RuAl3 (P42/mnm), (001) surface, 9.8 Å film
functional: PET-OMat-S (machine-learned potential)
surface formation energy: 1.86 J m⁻²

Cs2BiF6 (Fm-3m)
functional: DFT (LDA)
calculated energy gap: 0.00 eV

GaAl2P2Sb (Imm2), Bi_{Sb}, site fraction 1/5
functional: DFT (PBEsol)
energy of substitution: 0.61 eV

Bi2Si3O9 (P63/m), B_{Si}, site fraction 1/6
functional: DFT (r2SCAN)
cell parameter a: 6.721 Å
lattice parameter c: 9.363 Å
average of the 4 shortest interatomic distances from the doping site: 1.479 Å
relative change in mean atomic volume: -4.465 %

Ba2Au3Si (Pmm2)
functional: r²SCAN+rVV10
near-Fermi-level density of states (DOS, window half-width ≈ 0.4 eV): 0.518 states/eV per atom

Nb2WS4Se2 (Cm), freestanding sheet, number of layers: 2
functional: DFT (r2SCAN)
remark: doubtful
work function: 6.09 eV

MgRh2In (P4/mmm), In_{Mg}⁰, periodic cell with 32 atoms
functional: HISS
near-Fermi-level density of states (DOS, window half-width ≈ 0.4 eV): 0.240 states/eV per atom

AgCo3CuAl3 (P4mm)
functional: DFT (r2SCAN)
V/N: 13.1 A^3/atom